Calculated properties

crystal & space group & theory & remark & result \\
\hline
NaHoCdCl$_6$ & No. 163 & HSE06 & 4f levels left out & calculated min. direct gap 5.76 eV \\
SrMn$_2$Sb$_2$ & No. 164 & HSE06 & - & calculated min. direct gap 2.02 eV; calculated band gap with SOC 0.74 eV \\
LaZnSbO & No. 166 & HSE06 & - & calculated min. direct gap 0.96 eV; calculated band gap with SOC 0.64 eV; calculated SOC-corrected minimum direct gap 0.73 eV \\
ordered Cs$_{1.5}$K$_{0.5}$CoBr$_4$ & No. 164 & HSE06 & - & calculated min. direct gap 4.22 eV \\
C$_2$H$_{14}$CuF$_8$N$_2$O$_4$V$_2$ & No. 2 & HSE06 & - & calculated min. direct gap 3.45 eV \\
Na2ZnH4 & Pnma & HSE06 & - & calculated min. direct gap 4.70 eV; calculated band gap with SOC 4.65 eV \\
Mg$_6$SeS$_5$ & No. 12 & GW (G₀W₀@r2SCAN) & - & calculated min. direct gap 4.57 eV; QP renormalization factor Z$_{VBM}$ 0.79; renormalisation factor Z at the conduction-band minimum 0.82; calculated band gap with SOC 4.41 eV; calculated SOC-corrected minimum direct gap 4.56 eV \\
Na$_2$ZnMnO$_4$ & No. 10 & r2SCAN+U & - & calculated min. direct gap 1.48 eV \\
Mg2V4O9 & C2/c & HSE06 & - & calculated min. direct gap 1.09 eV \\
C$_{15}$H$_{18}$N$_2$O$_3$ & No. 2 & r2SCAN+rVV10 & - & calculated min. direct gap 1.59 eV \\
triclinic RbK2TiBr6 & P1 & HSE06 & - & calculated min. direct gap 2.75 eV \\
PrMoO$_4$Br & No. 2 & HSE06 & 4f levels left out & calculated min. direct gap 3.49 eV \\